Calculated properties

When diffusion of aluminum atoms along the Σ9 coincidence-site-lattice symmetric tilt boundary (114)[1-10] in fcc copper is calculated with DFT-PBEsol (remark: the same calculation in r2SCAN missed its lab check; may depend on the cell's width), the activation energy difference relative to bulk diffusion, along the easiest direction is -0.37 eV and the difference between grain-boundary and bulk activation energies plus segregation energy (lowest-barrier direction) is -0.48 eV.